Simulation summary

- HCOOH* → HCOO* + H* on ethylbenzene-precovered Mo(110) (1.7 molecules/nm²), 1.75 nm² cell, PhEt: ethylbenzene: r2SCAN+rVV10//rev-vdW-DF2 (remark: the same calculation in rev-vdW-DF2 missed its lab check on clean surfaces' barriers; the search may have missed a lower arrangement of the layer; the clean surface's cell may differ in width) energy of the transition state less that on the clean surface, both relative to the gas -0.08 eV
- 4H-SiC(0001), with one OH on each top Si atom, ordered monolayer of the silanetriol C8H20O3Si (O-H* + R-Si(OH)3 → O-Si(OH)2R* + H2O, R = octyl), molecules packed at 4.07 per nm², 1 to a cell: rev-vdW-DF2 (remark: this kind of calculation missed its lab check; on the hexagonally stacked one of this polytype's two terraces; such tilts were far too large; the silanes aren't cross-linked) tilt of the tails from the surface normal 40 degrees
- gaseous tBuBr⁺, doublet, in loosely held pieces, cation of: tert-butyl bromide: ωB97X-D3(BJ) Hirshfeld charge on the Br atom 0.14 e, Hirshfeld spin population on the Br atom 0.99
- the 180° domain wall on (21-30) in wurtzite Ga0.935Sc0.065N, an IDB* with a kink every 2½ cells, whose step moves those kinks, one random arrangement of 216 sites: r2SCAN+rVV10 mean bond length of Ga (inside a domain) 1.947 Å, mean bond length of Sc (inside a domain) 2.063 Å, mean bond length of Ga (at the wall) 1.942 Å, mean bond length of Sc (at the wall) 2.062 Å
- NbAl3 (I4/mmm), interstitial O, under 1 bar each of H2O and H2, if no compound forms: r2SCAN meta-GGA (remark: not checked against measurements) log10 of the solubility in O atoms per host atom (100 °C) -11.8, log10 of the solubility in O atoms per host atom (400 °C) -7.4, log10 of the solubility in O atoms per host atom (800 °C) -5.2
- amorphous 1:4:1 indium-gallium-zinc oxide, Ga atom (bonded to 4 O at 1.83 to 1.87 Å) (the highest in coupling of 4 such), non-defective cell, melt-quench realization 1: HSE06 on r2SCAN geometries (remark: such values missed their lab check; a learned potential made the glass) quadrupole coupling C_Q of ⁷¹Ga 20.2 MHz
- Si2Cl6 on clean monoclinic HfO2(-111), coverage 0.76 per nm², reacted: split into Si2Cl4 (on Hf and O) and 2 × Cl (on Hf), 2 Si-Cl bonds opened: RPBE-D3//r2SCAN+rVV10 (remark: not checked against measurements; other products may be lower) reactive adsorption energy from the gas (negative if exothermic) -3.17 eV
- CH3O-covered Co/Si-terminated CoSi(100), surface cell area 1.17 nm²: r2SCAN+rVV10//rev-vdW-DF2 (remark: not checked against measurements; the surface itself rearranges; the energy of spin polarization is rev-vdW-DF2's; the slab's lower magnetic state isn't used) mean formation energy per adsorbate (6.8 per nm², against CH4(g), H2O(g) and H2(g)) 0.35 eV